DFT results

| formula | space group | system | theory | result |
|---|---|---|---|---|
| (001)-oriented AlCa₄Si₃ surface | Imm2 | - | r2SCAN meta-GGA | E_surf 0.5 J/m^2 |
| AlBiO₆Sn | P4₂nm | - | r2SCAN+rVV10 | bulk elastic modulus 198 GPa |
| MnRh2Hg | P21/m | - | r2SCAN meta-GGA | maximum magnetic moment on an individual atom 3.64 Bohr magnetons; μ_0M_s 0.00 T; Fermi-level spin polarization magnitude 0.00 % |
| Mn₂N₄Sr | I422 | - | r2SCAN meta-GGA | theoretical band-gap energy 0.6 eV |
| ordered Na₀.₅Li₀.₅CaMnV₂P₃O₁₂ | P1 | - | r2SCAN+U | bulk elastic modulus 97 GPa |
| BaCa3Mg8N8 | P-3m1 | - | r2SCAN+U ΔSCF, scaled to measurement | estimated E_abs (Ce³⁺, lowest 4f→5d) 1.90 eV |
| Cl₄I₂N₃Nb₄Ti₂ | C2/m | - | r2SCAN+D4 | magnetization M 0.0 μB/atom |
| Y2Os2O7 | Fd-3m | neutral O vacancy | r2SCAN meta-GGA | net magnetic moment of the vacancy supercell relative to the pristine supercell 0.00 Bohr magnetons |